DFT results

r2SCAN run on K2Dy(CO3)(PO4) (P21/m) (remark: 4f levels left out) finished: E_hull = 56 meV atom⁻¹, D_calc = 3.30 g/cc